Formula  Space group  Case  Method  Result
Li2TeCl6  P-31m  -  DFT-HSE06  theoretical electronic band gap 3.3 eV
Ac$_2$O$_6$Ru  P2$_1$/c, monoclinic  neutral O monovacancy  DFT-r2SCAN  vacancy-induced change in total magnetic moment 2 μB
CrCsK$_2$O$_4$  I-42m, tetragonal  -  r²SCAN+U  rigidity modulus 10 GPa; elastic modulus (E) 28 GPa
CaCo$_2$Si$_3$  Cmcm, orthorhombic  -  DFT-r2SCAN  ΔE$_f$ -0.5 eV per atom
Tl4TeCl2  I-42d  -  r²SCAN+rVV10  magnetic moment 0.0 μ_B/atom
As$_4$Ni$_4$Tb$_3$  Immm, orthorhombic  -  DFT-r2SCAN  crystallographic density D$_x$ 8.93 g/cm3; energy relative to the most stable decomposition products 44 meV/atom; DOS at the Fermi level 0.42 per eV per atom
CaO$_6$Si$_2$V  C2/c, monoclinic  -  r²SCAN+U  ΔE$_f$ -3.1 eV per atom
BNNiSc  P4/nmm, tetragonal  -  DFT-r2SCAN  bulk modulus B 213 GPa